DFT results

We ran SevenNet-0 (machine-learned potential) on lanthanum lutetium oxide (space group I4/mcm, No. 140) and found that its volume is 14.6 Å³ per atom.
When barium titanium oxide (space group Amm2, No. 38) (-0.8% uniaxial strain along [100]) is calculated with PBE, the energy relative to the unstrained cell is 0.437 meV/atom and the uniaxial stress, positive in tension is -1.323 GPa.